Simulation summary

- Ge, substitutional Fe impurity (FeGe): r²SCAN distance from the Fe atom to its nearest neighbour, Ge (charge 0) 2.39 Å, displacement of the Fe atom from the lattice site (charge 0) 0.08 Å, distance from the Fe atom to its nearest neighbour, Ge (charge -1) 2.35 Å, displacement of the Fe atom from the lattice site (charge -1) 0.05 Å, distance from the Fe atom to its nearest neighbour, Ge (charge -2) 2.28 Å, displacement of the Fe atom from the lattice site (charge -2) 0.01 Å
- zincblende GeSi, Fe dopant on a Si site (FeSi): r²SCAN (remark: this charge state isn't settled) distance from the Fe atom to its nearest neighbour, Ge (charge -1) 2.35 Å, displacement of the Fe atom from the lattice site (charge -1) 0.02 Å, distance from the Fe atom to its nearest neighbour, Ge (charge -2) 2.34 Å, displacement of the Fe atom from the lattice site (charge -2) 0.09 Å